| Crystal | Symmetry | Case | Functional | Remark | Result |
|---|---|---|---|---|---|
| gaseous V(NHMe)4 | - | name: tetrakis(methylamido)vanadium | ωB97M-V//ωB97X-D3(BJ) | - | change in the cation's energy on relaxing from the neutral's geometry -0.80 eV |
| an O vacancy with added N near the interface of amorphous HfO2 on amorphous SiO2 | - | 5.5 Å into the amorphous HfO2 from interface 1 | DFT-r2SCAN | one site in one model; shallow levels aren't counted; the passivant doesn't stay bonded at the defect; the defect moves or rebonds away from this site; includes a wider rearrangement of the stack; a more oxidized form may be more stable | stable charge with the Fermi level at the VBM of amorphous HfO2 5 e; stable charge with the Fermi level at the CBM of amorphous HfO2 -1 e |
| cubic yttrium sesquioxide | - | V_O-Al_Y complex, charge +1, spin 1/2, on the Y site with 6 O at a mean 2.28 Å, about C1 symmetry, nucleus: Y with 5 O at 2.20 to 2.39 Å, 4.04 Å from the atom with the most spin | r2SCAN on HSE06 geometries | - | net spin on the atom (in its Voronoi cell) 0.192 electrons |
| a-InGaZnO (In:Ga:Zn = 1:4:1) | - | Ga atom (neighbours O at 1.82, 1.86, 1.87 and 1.91 Å; nearest metal In at 3.16 Å; 2.28 Å from the defect) at an O vacancy (charge +2; the missing O was bonded to 2 Ga and 1 Zn; nearest metals Zn at 2.0 Å, Ga at 2.3 Å, Ga at 2.6 Å, In at 3.0 Å and Ga at 3.7 Å) | r2SCAN ΔSCF | not checked against measurements; a learned potential made the glass; includes a lasting rearrangement of the glass; without the cell's charged background, about 0.2 eV higher per unit of positive charge | core-level Ga 2p binding-energy shift (relative to its element's mean in the defect-free film) -0.33 eV |
| dimerized Si(100) (2×1) with a monolayer of F, one on each dimer atom | - | N atom (bonded to 2 C and Zr; one of 3 alike) of intact adsorbed Zr(NMe2)4, adsorbate coverage of 0.85 per nm² | r2SCAN ΔSCF on r2SCAN+rVV10 geometries | its lab check passed, but had no case like this; at best metastable, as a reacted form is lower | core-level N 1s binding energy (from the vacuum level of the adsorbate-free surface, calibrated to one measured line) 403.62 eV |
| conversion of HOCl and GeH₂(OH)(GeH₃) to HCl and GeH₂(OH)(OGeH₃) in an aqueous medium | - | un-ionized molecules at 1 M in pure water, without explicit solvation | ωB97M-V/SMD//B3LYP-D4 | checked against only a few measurements | Gibbs energy of reaction at 25 °C -285.9 kJ/mol; electronic energy of reaction -290.2 kJ/mol |
| a-InGaZnO (In:Ga:Zn = 1:2:1) | - | O atom (bonded to 2 In, 1 Ga and 1 Zn; to 2 In and 1 Ga without the defect; 3.29 Å from the defect) at interstitial H (charge -1; as a hydroxyl; nearest metals Ga at 2.3 Å, Ga at 2.4 Å, In at 2.5 Å, Ga at 2.6 Å and In at 2.9 Å) | HSE06 on r2SCAN geometries | such values missed their lab check; a learned potential made the glass; metals trap two of the electrons, and in HSE06 such forms are almost never as stable as charge +1; includes a lasting rearrangement of the glass | quadrupole coupling C_Q of ¹⁷O -3.38 MHz |
| B1 magnesium monoxide | - | V_O-F_O complex, in the energetically most favorable arrangement on its migration route | DFT-r2SCAN | the pair may not be bound; an unsure charge correction; not checked against measurements | relaxation volume (charge +3, Fermi level at the valence band top) 10.6 Å³; relaxation volume (charge +3, Fermi level at the conduction band bottom) 40.0 Å³ |
| surface reaction CH₃CH₂CH₂_ads → CH₃CH₂CH_ads + H_ads on single-crystal Rh(100) | - | - | r2SCAN+rVV10//rev-vdW-DF2 | not checked against measurements | reaction energy (each species adsorbed separately) -0.45 eV |
| zinc-blende GaAs | F-43m | Mg on Ga's site next to Se on As's site, charge 0 | DFT-r2SCAN | such values missed their lab check, which had only other elements; one k-point can split like atoms by about 0.3 eV | initial-state Ga 2p binding-energy shift from the perfect crystal (mean over 3 atoms 3.1 Å from the defect's centre) 0.38 eV; initial-state Ga 2p binding-energy shift from the perfect crystal (mean over 2 atoms 5.1 Å from the defect's centre) -0.11 eV |
| cubic boron monoarsenide | - | Hᵢ defect, charge 0, C3v symmetry, atom: the defect's H, with 1 B and 1 As as neighbours | DFT-r2SCAN | - | single-atom (Einstein) wavenumber (stiffest axis, with all other atoms held) 2303 cm-1; single-atom (Einstein) wavenumber (middle axis, with all other atoms held) 631 cm-1; single-atom (Einstein) wavenumber (softest axis, with all other atoms held) 630 cm-1 |
| Ti(CH₃)Cl* dissociation to Ti(CH₃)* + Cl* on the (110) face of Al-terminated Al₃Ti carrying 5.7 Al(CH₃) per nm² | - | supercell area of 1.4 nm² | r2SCAN+rVV10//rev-vdW-DF2 | this method puts whole depositions too far uphill; an adsorbed state may be short-lived; the layer has a lower arrangement that the search missed; the search may have missed a lower arrangement of the layer | reaction energy (each species adsorbed separately) 0.40 eV |